Computed values

With r2SCAN with independent particles and G0W0's gap, at long wavelengths, we obtain for rutile GeO2 (space group P42/mnm) (gap: G0W0, wavelength: 589, thickness: 500) a long-wave refractive index by independent particles of 1.88 and a long-wave birefringence by independent particles of 0.074. Experiment gives GeO2 (P42/mnm) a refractive index of 2.05 (tetragonal, rutile). Experiment gives GeO2 (hexagonal, P3121) a size of the birefringence of 0.04.
Calculations on a rhombohedral HfFe3Co8Ga4(11-20) slab (space group R-3m, No. 166) with DFT (r2SCAN) yield a surface energy of 2.1 J/m2.
Calculations on a cubic Ti2C(100) slab (space group Fd-3m, No. 227) with DFT (r2SCAN) yield a surface energy of 2.1 J/m2.
With hybrid DFT (HSE06), we obtain for tetragonal MgAu2SnS4 (space group P-42m, No. 111) a theoretical band gap of 0.6 eV.
With G₀W₀@HSE06, we obtain for orthorhombic Mg2FeO4 (space group Cmmm, No. 65) a least direct gap within one spin by G0W0 from HSE06 of 3.44 eV, a splitting of the conduction edge between the spins by G0W0 from HSE06 of 0.00 eV, a band gap by G0W0 from HSE06 of 3.38 eV and a splitting of the valence edge between the spins by G0W0 from HSE06 of 0.00 eV.
Calculations on hexagonal CaPt2Si (space group P6_222, No. 180) with DFT (r2SCAN) yield a net magnetic moment of 0.0 μB/atom.
With G₀W₀@r2SCAN, we obtain for MgIn2C2 (space group P-3m1) a theoretical excess of the least direct gap over the band gap by G0W0, before the exciton of 0.00 eV.
With DFT (r2SCAN), we obtain for a monoclinic Fe8Co2Cu(601) slab (space group C2/m, No. 12) a surface energy of 2.5 J/m2.